Computed values

Formula & Space group & Case & Functional & Remark & Result \\
\hline
hexagonal ZrAgIn & P$\bar{6}$2m & - & PET-MAD-S 1.6 (machine-learned potential) & - & c$_{44}$ 58.44 GPa; ν$_{H}$ 0.339; aggregate compressional wave velocity V$_{P}$ 4.040 km s⁻¹; polycrystalline shear wave velocity 1.995 km s⁻¹; Debye temperature derived from elastic moduli 244.5 K \\
tetragonal Ni$_{5}$In$_{2}$Bi & I4/mmm & - & PET-OMat-S (machine-learned potential) & - & c$_{44}$ 60.39 GPa; ν$_{H}$ 0.382 \\
tetragonal Pb$_{3}$ZnS$_{4}$ & P4/mmm & - & PET-MAD-S 1.6 (machine-learned potential) & - & c$_{44}$ 12.33 GPa; ν$_{H}$ 0.304; aggregate compressional wave velocity V$_{P}$ 3.492 km s⁻¹; polycrystalline shear wave velocity 1.852 km s⁻¹; Debye temperature derived from elastic moduli 211.4 K \\
tetragonal SrZrSb & I4/mmm & - & SevenNet-l3i5 (machine-learned potential) & - & c$_{44}$ 20.89 GPa; ν$_{H}$ 0.281; aggregate compressional wave velocity V$_{P}$ 3.528 km s⁻¹; polycrystalline shear wave velocity 1.948 km s⁻¹; Debye temperature derived from elastic moduli 208.9 K \\
tetragonal FeRhAl$_{2}$ & P4/mmm & on the lattice of FeCoAl2 & SevenNet-0 (machine-learned potential) & - & c$_{44}$ 130.9 GPa; ν$_{H}$ 0.375; aggregate compressional wave velocity V$_{P}$ 7.550 km s⁻¹; polycrystalline shear wave velocity 3.372 km s⁻¹; Debye temperature derived from elastic moduli 498.8 K \\
In5AlP4Sb2 & P3m1 & on the lattice of In5AlAs4Sb2 & r²SCAN & - & c$_{44}$ 25.24 GPa; ν$_{H}$ 0.234; aggregate compressional wave velocity V$_{P}$ 4.213 km s⁻¹; polycrystalline shear wave velocity 2.484 km s⁻¹; Debye temperature derived from elastic moduli 264.7 K \\
rhombohedral Al$_{3}$SbO$_{7}$ & R3m & on the lattice of Al3PO7 & MACE-MPA-0 (machine-learned potential) & - & c$_{44}$ 94.33 GPa; ν$_{H}$ 0.342; aggregate compressional wave velocity V$_{P}$ 7.383 km s⁻¹; polycrystalline shear wave velocity 3.617 km s⁻¹; Debye temperature derived from elastic moduli 553.4 K \\
rhombohedral HgIn$_{4}$P$_{4}$Se & R3m & - & PET-OMat-S (machine-learned potential) & - & c$_{44}$ 22.12 GPa; ν$_{H}$ 0.292; aggregate compressional wave velocity V$_{P}$ 4.130 km s⁻¹; polycrystalline shear wave velocity 2.238 km s⁻¹; Debye temperature derived from elastic moduli 247.2 K \\
tetragonal ScAgCr$_{2}$O$_{8}$ & I$\bar{4}$m2 & - & MACE-MPA-0 (machine-learned potential) & - & c$_{44}$ 6.61 GPa; ν$_{H}$ 0.415; aggregate compressional wave velocity V$_{P}$ 5.166 km s⁻¹; polycrystalline shear wave velocity 1.965 km s⁻¹; Debye temperature derived from elastic moduli 281.9 K \\
MnIr2Sn4 & R-3m & - & GGA-PBEsol & not the ground state & c$_{44}$ -7.79 GPa; maximum spin magnetic moment on a single atom 3.347 μB \\
rhombohedral Y$_{2}$Cu$_{3}$Al & R$\bar{3}$m & - & PET-OMat-S (machine-learned potential) & - & c$_{44}$ 26.10 GPa; highest phonon frequency at q = 0 for the cell used in the calculation 257.9 cm⁻¹; ν$_{H}$ 0.305; aggregate compressional wave velocity V$_{P}$ 4.438 km s⁻¹; polycrystalline shear wave velocity 2.351 km s⁻¹; Debye temperature derived from elastic moduli 299.8 K \\
tetragonal CoPd$_{3}$Ni$_{4}$ & I4/mmm & - & EAM (force field) & - & c$_{44}$ 80.33 GPa; ν$_{H}$ 0.348; aggregate compressional wave velocity V$_{P}$ 4.714 km s⁻¹; polycrystalline shear wave velocity 2.274 km s⁻¹; Debye temperature derived from elastic moduli 326.7 K \\
MgCdS2 & P4/mmm & on the lattice of MgCdSe2 & MACE-MPA-0 (machine-learned potential) & - & c$_{44}$ 32.41 GPa; ν$_{H}$ 0.253; aggregate compressional wave velocity V$_{P}$ 4.145 km s⁻¹; polycrystalline shear wave velocity 2.383 km s⁻¹; Debye temperature derived from elastic moduli 279.3 K \\
cubic Cr$_{11}$Si$_{5}$ & Pm$\bar{3}$m & - & GGA-PBEsol & doubtful & c$_{44}$ 107.3 GPa; maximum spin magnetic moment on a single atom 1.017 μB; ν$_{H}$ 0.352; aggregate compressional wave velocity V$_{P}$ 6.935 km s⁻¹; polycrystalline shear wave velocity 3.315 km s⁻¹; Debye temperature derived from elastic moduli 493.8 K \\
trigonal Cd$_{5}$HgSe$_{4}$Te$_{2}$ & P3m1 & - & Stillinger-Weber (force field) & - & c$_{44}$ 22.24 GPa; ν$_{H}$ 0.288; aggregate compressional wave velocity V$_{P}$ 3.600 km s⁻¹; polycrystalline shear wave velocity 1.965 km s⁻¹; Debye temperature derived from elastic moduli 210.6 K \\
tetragonal Ni$_{5}$Ir & P4/mmm & - & MACE-MPA-0 (machine-learned potential) & - & c$_{44}$ 147.3 GPa; ν$_{H}$ 0.304; aggregate compressional wave velocity V$_{P}$ 5.729 km s⁻¹; polycrystalline shear wave velocity 3.038 km s⁻¹; Debye temperature derived from elastic moduli 446.1 K \\